Computed values

Crystal, Symmetry, System, experiment, Theory, Remark, Result
cubic Rb2S, Fm-3m, constrained to the K2S lattice, -, DD-RSH-CAM, -, calculated minimum direct energy gap 5.090 eV
tetragonal Hf2SbTi, P4/mmm, -, -, MS1, -, magnetic moment 0.39 μB per atom
hexagonal BCdMg2N3, P63/mmc, -, -, PBEsol, -, average volume per atom 13.7 Å³ per atom
hexagonal AuInSn, P63mc, -, -, r²SCAN, -, "bulk resistivity × MFP, c direction 11.42 10⁻¹⁶ Ω m²; total energy with respect to the F-43m structure 63.02 meV/atom"
monoclinic CdMgSe7Zn5, Cm, -, -, HSE06, -, volumetric mass density 4.948 g/cm3; average nearest-neighbour interatomic distance 2.486 Å; lattice constant a 29.41 Å; cell length b 4.092 Å; cell length c 5.782 Å; conventional unit cell angle β 101.3 °
tetragonal Ni2RhTa, P4/mmm, -, -, SCAN, -, electronic density of states near the Fermi level (within about 0.2 eV) 0.243 states/eV per atom; ⟨vF⟩ 3.136 10⁵ m/s
Ti2Nb4CN5, P3m1, -, -, r²SCAN, -, heat of formation -1.24 eV atom⁻¹
tetragonal As2O2Te, I4/mmm, -, -, HSE06, -, heat of formation -0.24 eV atom⁻¹
YWN3, R3c, at 10 GPa, -, PBEsol, without LO-TO splitting, top zone-centre optical mode 1022 cm⁻¹
tetragonal KNb3O10Sr2, P4/mmm, -, -, PBEsol, doubtful, direction-averaged hole mass mh (harmonic mean) 2.153 mₑ
CaMg3C6, Pm, -, -, PBEsol+D3(BJ), doubtful: it includes the strain energy of another functional's geometry, Mg2C3–Ca2C3 mixing energy (Pnnm endmembers as reference) 18.98 meV/atom
rhombohedral B2In5NSb6, R3m, -, -, PBEsol, -, electronic density of states near the Fermi level (within about 0.4 eV) 0.225 states/eV per atom
trigonal ordered TiS1.25Te0.75, P3m1, -, -, HSE06, doubtful: it includes the strain energy of another functional's geometry, heat of formation -1.20 eV atom⁻¹
rhombohedral Ga3O8ScZn2, R-3m, constrained to the Zn2AlGa3O8 lattice, -, HSE06, -, calculated band-gap energy 4.89 eV
BNbO4, F-43m, +1% biaxial strain in the (001) plane, -, HSEsol, -, calculated band-gap energy 5.94 eV
tetragonal F4HgSr, P4/mmm, "superlattice, 1/1 stacking", -, r²SCAN, doubtful, direction-averaged hole mass mh (harmonic mean) 2.276 mₑ
SnGe2S5Te, P1, -, -, r²SCAN+D3(BJ), without LO-TO splitting, top zone-centre optical mode 356 cm⁻¹
hexagonal SeZr2, P63/mmc, "+1.5% biaxial strain parallel to (11-20), zero out-of-plane strain", -, r²SCAN, -, average nearest-neighbour interatomic distance 2.804 Å; d_min(Zr–first shell) 2.804 Å; longest Zr–X distance (X = first-shell neighbor) 2.811 Å
rhombohedral Br6Li3Lu, R3, -, -, SevenNet-l3i5 (machine-learned potential), -, lowest zone-centre optic mode frequency (negative when imaginary) 52.30 cm⁻¹
orthorhombic Co3Ga2Ge, Cmmm, +2.4% [100]/[001] shear strain, -, r²SCAN, without LO-TO splitting, top zone-centre optical mode 269 cm⁻¹
tetragonal CaCl2, P42/mnm, -, "CaCl2 (Pnnm): band gap 10.5 eV (single crystal, XPS and quantum yield)", B3PW91, -, calculated band-gap energy 7.26 eV
hexagonal AgAuI2, P63/mmc, -, -, PBEsol, without LO-TO splitting, top zone-centre optical mode 212 cm⁻¹
Ba5Te3SSe, Cm, +5.4% shear strain between [001] and [010], -, r²SCAN, -, calculated minimum direct energy gap 2.257 eV
tetragonal Ge3Ta2, I4/mmm, -, -, LDA, -, electronic density of states near the Fermi level (within about 0.2 eV) 0.441 states/eV per atom